1. Ag2 Cu1 Nb1 O4 (P6̄m2, #187): LAK (remark: doubtful) N(E) within ~0.2 eV of EF 0.231 states/eV per atom
2. příbramite (CuSbSe₂), +3% biaxial strain in the (001) plane: GGA-PBE average volume per atom 25.3 Å³/atom
3. Pb2 S1 Se1 (Imma, #74): PET-OMAD-S (machine-learned potential) average volume per atom 27.1 Å³/atom
4. Fe2 Mn1 (P3̄m1, #164), -4.5% biaxial strain in the (0001) plane: PET-OMat-S (machine-learned potential) average volume per atom 10.0 Å³/atom
5. Zn2SnGeO6 (R3), +1.2% biaxial strain in the (0001) plane: rigid-ion Morse (force field) elastic strain energy 3.797 meV atom⁻¹, mean in-plane stress (negative in compression) 4.778 GPa
6. CuPt-ordered InGaAs₂, +2.4% biaxial strain in the (0001) plane: GGA-PBEsol a-axis length 4.261 Å, lattice constant c 20.16 Å, crystal density 5.256 g cm⁻³, mean nearest-neighbor separation 2.527 Å, shortest In–neighbor distance in the first coordination shell 2.619 Å, largest In–ligand distance in the first coordination shell 2.635 Å
7. Al1 N1 (F4̄3m, #216), on the lattice of GaN: DFT-LDA harmonic average of the effective mass of holes over crystal directions 0.615 m₀
8. Mo3 N4 Nb1 (P2/m, #10): GGA-PBE N(E) within ~0.2 eV of EF 0.492 states/eV per atom
9. Al2 As1 P1 (R3m, #160): PBE+D3 compression modulus 76 GPa
10. Ge2 Si1 Sn1 (Cm, #8): GFN1-xTB (tight binding) average volume per atom 25.3 Å³/atom
11. Ge1 S4 Sb2, two-dimensional structure: GGA-PBE lowest optical phonon frequency at Γ (imaginary shown as negative) 32.82 cm^-1
12. Al2 Sn1 (Immm, #71), at 4 GPa: GGA-PBE N(E) within ~0.2 eV of EF 0.431 states/eV per atom, average electron speed at the Fermi level 14.45 10⁵ m/s
13. Al1 In1 Mg1 O4 (R3m, #160), +2% uniaxial strain along [1-100]: PBE+rVV10L theoretical bandgap energy 2.36 eV
14. Ta6C2N (P312), -0.75% biaxial strain in the (0001) plane: r²SCAN N(E) within ~0.2 eV of EF 0.289 states/eV per atom
15. Cu2 Ga2 S3 Se1 (C2, #5): PET-OMat-S (machine-learned potential) formation energy per atom -0.55 eV/atom
16. W4AlS8 (F-43m): BLYP N(E) within ~0.4 eV of EF 0.521 states/eV per atom